{"compound": "SiH3(NMe2) adsorbed on a free monolayer of WS2", "system": "coverage 0.72 per nm², intact", "method": "r2SCAN+rVV10", "nearest nonbonded approach of adsorbate H to surface S [Å]": 2.92}
{"compound": "Pt(MeCp)Me3 adsorbed on a free monolayer of MoS2, with one top S in 16 missing", "system": "molecular adsorption, coverage 0.72 nm⁻²", "method": "r2SCAN+rVV10", "remark": "a bond of the surface opens", "nearest nonbonded approach of adsorbate H to surface S [Å]": 2.79, "maximum change in C–C bond length upon adsorption [Å]": 0.016}